First-principles data

reaction Ni(tmeda)(C2H5)Cl* → Ni(tmeda)Cl* + C2H5* on Al-terminated Ni2Al3(10-11), tmeda: tetramethylethylenediamine by rev-vdW-DF2 (remark: this method puts whole depositions too far uphill; a bond is so stretched that an adsorbate may be little more than its pieces; a pose with a barely broken bond is lower) → reaction energy with each species adsorbed separately -1.72 eV
(110) surface of germanium with every outermost atom terminated by a single hydrogen atom, etch step (*Ge)(*GeH)GeF2 + HF(g) + H2O(g) → (*GeH)GeF3 + *GeH + H2O(g) (HF breaking the Ge-Ge back bond, with H2O as the proton's relay; once the site has reacted with 1 HF), 1.36 nm² supercell by rev-vdW-DF2//r2SCAN+rVV10 (remark: not checked against measurements; other bonds change too) → energy of reaction for infinitely separated reactants and products 0.59 eV, E(adsorbed products) − E(separated reactants) 0.29 eV
otherwise H-passivated InN(0001) slab with the 2×2 N-adatom structure, reaction SiH3* + H* → SiH4(g) (recombinative desorption) at an adatom and the nearest rest atom (N-SiH3 and In-H), surface cell area 1.30 nm² by rev-vdW-DF2//r2SCAN+rVV10 (remark: not checked against measurements; a structure isn't fully relaxed; the reference surface relaxed to a lower form) → reaction energy with products at infinite separation 2.85 eV, E_des of the gaseous product 0.33 eV
reaction Ni(tmeda)Cl* + AlH(CH3)2Cl* → NiH(tmeda)Cl* + Al(CH3)2Cl* on Al-terminated NiAl(100), tmeda: tetramethylethylenediamine by optB88-vdW//rev-vdW-DF2 (remark: this method puts whole depositions too far uphill; a bond is so stretched that an adsorbate may be little more than its pieces) → reaction energy with each species adsorbed separately -0.18 eV
the reaction CH3CH2CH* → CH3CH2C* + H* on Si-terminated Mo5Si3(110) by r2SCAN+rVV10//rev-vdW-DF2 (remark: not checked against measurements) → reaction energy with each species adsorbed separately -0.37 eV
Al(N(CH₃)₂)2(a) + ZrF₄(a) → Al(N(CH₃)₂)2F(a) + ZrF₃(a) on Al-terminated D023-ZrAl₃ (110) by RPBE//rev-vdW-DF2 (remark: this method puts whole depositions too far uphill) → reaction energy with each species adsorbed separately 0.29 eV
reaction Si2H6* → 2 SiH3* on Co/Si-terminated CoSi(100) precovered with 3.2 Me-amd per nm², 1.56 nm² cell, Me-amd: N,N'-dimethylacetamidinate by optB88-vdW//rev-vdW-DF2 (remark: not checked against measurements; it may split as it lands; the layer has a lower arrangement that the search missed) → reaction energy with each species adsorbed separately -0.92 eV
bare bixbyite Y2O3(111), etch step *OH + *OH → *O + H2O(g) (H2O forming from OH and a neighbouring OH; once the site has reacted with 2 HCl), 1.94 nm² cell by rev-vdW-DF2//r2SCAN+rVV10 (remark: not checked against measurements; the initial surface may have a lower form) → energy of reaction to form the isolated products 3.26 eV, reaction energy to the adsorbed products, before desorption 1.99 eV
cyclo[C(CH₃)CH₂CH₂CH₂CH]* + * → cyclo[C(CH₃)CH₂CH₂CHCH]* + H* on HfN(100) (Hf/N-terminated) by rev-vdW-DF2 (remark: not checked against measurements) → reaction energy with each species adsorbed separately -0.20 eV
reaction Si(CH3)2(N(C(CH3)(NCH(CH3)2))(CH(CH3)2))* → Si(CH3)(N(C(CH3)(NCH(CH3)2))(CH(CH3)2))* + CH3* on Co(0001) by rev-vdW-DF2 (remark: not checked against measurements) → reaction energy with each species adsorbed separately -0.27 eV
HfSiO₄ with an amorphous structure, reaction Si-O + H2S → Si-SH + H-O of one molecule with one Si-O bond, attack at the Si of one SiO4 unit, 1.62 Å bond taken as typical, leaving O shared by 2 Si with a bridging angle of 138° by PBE0-D3(BJ) on r2SCAN+rVV10 geometries (remark: the same calculation in r2SCAN+rVV10 missed its lab check on reaction energies; a learned potential made the glass; other bonds change too; the search is unsure in glasses with a metal) → E(product) − E(empty glass) − E(free molecule) 0.90 eV
H abstraction from adsorbed AlH2Cp, giving adsorbed AlHCp and adsorbed H, on Al/Ru-terminated RuAl(110) by r2SCAN+rVV10//rev-vdW-DF2 (remark: this method puts whole depositions too far uphill; an adsorbate's ring lies on the surface, and has nearly left its metal; the slab's lower magnetic state isn't used) → reaction energy with each species adsorbed separately 0.08 eV
clean InAs(110) surface, etch step (*As)(*Br)InBr2 → the surface without it + InBr3(g) (InBr3 leaving; once the site has reacted with 3 Br2), surface unit cell of 1.57 nm² by r2SCAN+rVV10 (remark: not checked against measurements) → overall reaction energy to the desorbed products 1.43 eV
Hf₂Si₂O₅N₂ with an amorphous structure, reaction Hf-O + HCl → Hf-Cl + H-O of one molecule with one Hf-O bond, one bond selected for low E_product, r = 1.96 Å, θ(Hf–O–Hf) = 147°, nearest neighbors of attacked Hf: 6 O, of leaving O: 2 Hf by r2SCAN on r2SCAN+rVV10 geometries (remark: the same calculation in r2SCAN+rVV10 missed its lab check on reaction energies; a learned potential made the glass; other bonds change too; the search is unsure in glasses with a metal; the molecule splits at another bond first; the attacked bond doesn't fully break) → E(product) − E(empty glass) − E(free molecule) -1.51 eV
bond scission in TaF₅* yielding TaF₄* + F* on Si-terminated TaSi₂(101̄2) after adsorption of an additional 15.7 Si atoms nm⁻², 1.53 nm² surface supercell by rev-vdW-DF2 (remark: this method puts whole depositions too far uphill; the surface itself rearranges; the layer rearranges into a lower form than its reference; an adsorbed state may be short-lived; the layer has a lower arrangement that the search missed; the layer is metastable) → reaction energy with each species adsorbed separately -0.09 eV
surface reaction cyclo[CH₂CH₂CH₂CHCH](ads) → cyclo[CH₂CH₂CHCHCH](ads) + H(ads) on Ir(100) by r2SCAN+rVV10//rev-vdW-DF2 (remark: not checked against measurements) → reaction energy with each species adsorbed separately -0.61 eV